Calculated properties

Formula, Space group, Case, Theory, Result
TiGeSi, "P4/mmm, No. 123", same cell size and shape as WGeSi, vdW-DF2, DOS near EF (about ±0.2 eV) 0.999 states/eV per atom
TaRu₂Cu, "I4̄m2, No. 119", -, PBEsol+SOC, DOS near EF (about ±0.2 eV) 1.256 states/eV per atom
Hf2MnRh, P4/mmm, -, PBEsol+SOC, DOS near EF (about ±0.2 eV) 0.320 states/eV per atom
PtNi2Ge3, P4/mmm, -, r2SCAN+rVV10, DOS near EF (about ±0.2 eV) 0.436 states/eV per atom
ScHfCo₄, "F4̄3m, No. 216", -, PBEsol+SOC, DOS near EF (about ±0.2 eV) 1.137 states/eV per atom
SrAgIn, "Imm2, No. 44", -, PBEsol, DOS near EF (about ±0.2 eV) 0.550 states/eV per atom; polycrystalline shear modulus in the Voigt-Reuss-Hill approximation 20.27 GPa; Hill-averaged Young's modulus 53.11 GPa; Voigt-Reuss-Hill Poisson ratio ν_VRH 0.310; vL (polycrystal) 3.370 km s⁻¹; vt (polycrystal) 1.768 km s⁻¹
W4GaC2As, P-6m2, -, PBEsol, DOS near EF (about ±0.2 eV) 0.534 states/eV per atom
AgGeSeS₂, "C2/m, No. 12", biaxially strained by -1.5% in the (001) plane, HSE06+D3(BJ), DOS near EF (about ±0.2 eV) 0.414 states/eV per atom; energy difference ΔE with respect to the unstrained lattice 2.022 meV per atom; mean in-plane normal stress in the tension-positive convention -0.957 GPa